{"compound": "MoHfN₂", "space_group": "Pnma, #62", "method": "DFT (r2SCAN)", "volume [Å³/atom]": 10.8}
{"compound": "Ni₂Fe₅", "space_group": "R3̄m, #166", "method": "DFT (r2SCAN)", "volume [Å³/atom]": 11.5}
{"compound": "Ti3ON", "space_group": "R3c", "method": "DFT (r2SCAN)", "bulk modulus [GPa]": 229}
{"compound": "Al₂Mg₂Po₅", "space_group": "P3̄m1, #164", "method": "r2SCAN+rVV10", "lattice thermal conductivity in r2SCAN with dispersion forces at 300 K in the best direction [W/(m K)]": 2.4}
{"compound": "Y4PtCd", "space_group": "F-43m", "method": "DFT (r2SCAN)", "root-mean-square Fermi velocity [10⁵ m/s]": 1.67, "plasma frequency along a [eV]": 1.51, "plasma frequency along b [eV]": 1.51, "plasma frequency along c [eV]": 1.51}
{"compound": "Al₄ZnAs₄Se", "space_group": "R3m, #160", "system": "(0001) slab", "method": "DFT (r2SCAN)", "surface energy [J/m2]": 0.87}
{"compound": "In₂Cu₂La", "space_group": "P2₁/m, #11", "system": "spin polarization neglected", "method": "r2SCAN+rVV10", "formation energy [eV/atom]": -0.38}
{"compound": "AgMg2InS4", "space_group": "Pmn21", "method": "DFT (r2SCAN)", "net magnetic moment [μB/atom]": 0.00}
{"compound": "Ga₂ZnGeN₄", "space_group": "Pmn2₁, #31", "system": "(110) slab", "method": "DFT (r2SCAN)", "ionization energy [eV]": 5.91}
{"compound": "IrAuTe₄", "space_group": "P2/m, #10", "method": "r2SCAN+rVV10", "volume [Å³/atom]": 26.6}
{"compound": "Mn₄ZrSi₂", "space_group": "P4₂/mnm, #136", "system": "(211) slab", "method": "DFT (r2SCAN)", "surface energy [J/m2]": 1.84}
{"compound": "MgVO3", "space_group": "Cmcm", "method": "Meep, on r2SCAN with the gap of HSE06", "wire-grid extinction ratio at 248 nm [dB]": 2.7, "wire-grid transmittance at 248 nm [%]": 83}
{"compound": "ZnTi₂N MAX phase", "method": "DFT (r2SCAN)", "shear modulus [GPa]": 103, "Young's modulus [GPa]": 253}
{"compound": "Bi₂OS₂", "space_group": "P4/nmm, #129", "method": "r2SCAN+rVV10", "lattice thermal conductivity along a at 300 K by the Boltzmann equation in r2SCAN [W/(m K)]": 3.89, "lattice thermal conductivity along b at 300 K by the Boltzmann equation in r2SCAN [W/(m K)]": 3.89, "lattice thermal conductivity along c at 300 K by the Boltzmann equation in r2SCAN [W/(m K)]": 0.94, "free path beyond which half of the heat is carried at 300 K by the Boltzmann equation in r2SCAN [nm]": 9.6, "mean lattice thermal conductivity with one isotope of each element at 300 K by the Boltzmann equation in r2SCAN [W/(m K)]": 2.91, "share of the heat-carrying phonons' scattering that is by four-phonon collisions at 300 K by the Boltzmann equation in r2SCAN [%]": 10.0}
{"compound": "GaInZnTe₄", "space_group": "I4̄, #82", "method": "DFT (r2SCAN)", "lattice thermal conductivity in its best direction at 300 K by the Boltzmann equation in r2SCAN [W/(m K)]": 4.67}
{"compound": "Nb3S2", "space_group": "I4/mmm", "method": "r2SCAN+rVV10", "density [g/cm³]": 6.61, "energy above competing phases [meV/atom]": 69, "cohesive energy [eV/atom]": 6.18, "states at Fermi level [per eV per atom]": 0.41}